Simulation summary

## TaWMoN3 (tantalum tungsten molybdenum nitride) in R3, +4.5% (0001) biaxial strain
PET-MAD-S 1.6 (machine-learned potential) results
strain energy: 72.30 meV per atom
mean in-plane normal stress in the tension-positive convention: 24.42 GPa

## Ga3P2Sb in I-4m2, (110)-plane biaxial strain: -4.5%, cell clamped out of plane
DFT (PBEsol) results
strain energy: 52.55 meV per atom
mean in-plane normal stress in the tension-positive convention: -8.998 GPa

## CdZn3O4 (cadmium zinc oxide) in P3m1, +4.5% uniaxial deformation along [0001]
DFT (PBEsol) results
strain energy: 11.86 meV per atom
stress along the uniaxial loading direction (positive for tension): 7.030 GPa

## TaNb4VN6 (tantalum niobium vanadium nitride) in P-6, uniaxial ε_[1-100] = +2%, ε_⊥ = 0
CHGNet 0.3.0 (machine-learned potential) results
strain energy: 3.235 meV per atom
stress along the uniaxial loading direction (positive for tension): 4.894 GPa

## WS2 (tungsten sulfide) in P63/mmc, -1% uniaxial deformation along [11-20]
DFT (LDA) results
strain energy: 1.364 meV per atom
stress along the uniaxial loading direction (positive for tension): -2.612 GPa

## InGa2AlO6 (indium gallium aluminum oxide) in R3, -3% uniaxial deformation along [1-100]
DFT (PBE) results
strain energy: 7.759 meV per atom
stress along the uniaxial loading direction (positive for tension): -7.784 GPa

## Ru2Co2Cu3Al7 intermetallic in P4mm, (001)-plane biaxial strain: +2.4%, cell clamped out of plane
PET-OMat-S (machine-learned potential) results
strain energy: 14.05 meV per atom
mean in-plane normal stress in the tension-positive convention: 6.941 GPa

## MoSeTe in P-6m2, +1% (0001) biaxial strain
rev-vdW-DF2 results
strain energy: 2.353 meV per atom
mean in-plane normal stress in the tension-positive convention: 1.734 GPa

## double perovskite MoCaBa2O6, +3% (001) biaxial strain
DFT (PBE) results
strain energy: 17.77 meV per atom
mean in-plane normal stress in the tension-positive convention: 6.127 GPa

## Li3AsO4 in Pmn21, -1.2% uniaxial strain along [001]
DFT (PBEsol) results
strain energy: 0.513 meV per atom
stress along the uniaxial loading direction (positive for tension): -1.191 GPa

## MgZn3O4 (magnesium zinc oxide) in Amm2, +1.5% uniaxial deformation along [001]
DFT (PBE) results
strain energy: 0.946 meV per atom
stress along the uniaxial loading direction (positive for tension): 1.714 GPa

## TiW intermetallic in Cmmm, +3.6% uniaxial deformation along [001]
PET-MAD-S 1.6 (machine-learned potential) results
strain energy: 9.252 meV per atom
stress along the uniaxial loading direction (positive for tension): 4.880 GPa

## Ag2NiSn in P4/nmm, +3% biaxial strain in the (110) plane, other dimensions held
PET-MAD-S 1.6 (machine-learned potential) results
strain energy: 16.12 meV per atom
mean in-plane normal stress in the tension-positive convention: 4.757 GPa

## MnFeNi2 intermetallic in Pmmm, +1.5% (010) biaxial strain
MACE-MPA-0 (machine-learned potential) results
strain energy: 3.051 meV per atom
mean in-plane normal stress in the tension-positive convention: 2.617 GPa

## Si7Ge in P-43m, -2.4% biaxial strain in the (001) plane
Tersoff (force field) results
strain energy: 10.80 meV per atom
mean in-plane normal stress in the tension-positive convention: -3.573 GPa

## Cu6SnSb (copper tin antimonide) in Pmm2, uniaxial ε_[001] = +3%, ε_⊥ = 0
PET-OMAD-S (machine-learned potential) results
strain energy: 4.413 meV per atom
stress along the uniaxial loading direction (positive for tension): 3.218 GPa